non-crystalline In–Ga–Zn oxide with [In]:[Ga]:[Zn] = 4:1:1, hydroxyl's O at an O vacancy holding two H (charge +2) | LAK ΔSCF on r2SCAN geometries (remark: a learned potential made the glass; some sites include a lasting rearrangement of the glass) | O 1s XPS BE shift variability between sites (1 SD, n = 4): 0.27 eV
a-InZnO (In:Zn = 1:3), O atom (of those within 4 Å) whose 1s level changes most at an O vacancy holding one H (charge -1; with two electrons trapped on metals) | HSE06 ΔSCF on r2SCAN geometries (remark: not checked against measurements; a learned potential made the glass; most sites may ionize in a larger cell; some sites include a lasting rearrangement of the glass; most sites are probably less stable than at charge +1) | O 1s XPS BE shift variability between sites (1 SD, n = 9): 0.74 eV
non-crystalline In–Ga–Zn oxide with [In]:[Ga]:[Zn] = 1:2:1, O atom (of those within 4 Å) whose 1s level changes most at interstitial H (charge -1) | r2SCAN ΔSCF (remark: not checked against measurements; a learned potential made the glass; most sites include a lasting rearrangement of the glass; most sites probably have a lower form) | O 1s XPS BE shift variability between sites (1 SD, n = 15): 0.40 eV
low-density non-crystalline InGaZnO4 (mass density 5.24 g/cm³), hydroxyl's O at interstitial H (charge +1) | r2SCAN ΔSCF (remark: a learned potential made the glass; some sites aren't minima in HSE06; some sites include a lasting rearrangement of the glass) | O 1s XPS BE shift variability between sites (1 SD, n = 31): 0.45 eV
non-crystalline In–Ga–Zn oxide with [In]:[Ga]:[Zn] = 1:4:1, O atom (of those within 4 Å) whose 1s level changes most at interstitial H (charge -1) | HSE06 ΔSCF on r2SCAN geometries (remark: not checked against measurements; a learned potential made the glass; some sites include a lasting rearrangement of the glass; most sites probably have a lower form) | O 1s XPS BE shift variability between sites (1 SD, n = 8): 0.52 eV
amorphous In-Ga-Zn oxide (In:Ga:Zn = 2:1:2), hydroxyl's O at interstitial H (charge +1) | r2SCAN ΔSCF (remark: a learned potential made the glass; some sites aren't minima in HSE06; some sites include a lasting rearrangement of the glass) | O 1s XPS BE shift variability between sites (1 SD, n = 14): 0.44 eV
a-InZnO (In:Zn = 5:1), hydroxyl's O at interstitial H (charge +1) | LAK ΔSCF on r2SCAN geometries (remark: a learned potential made the glass) | O 1s XPS BE shift variability between sites (1 SD, n = 8): 0.34 eV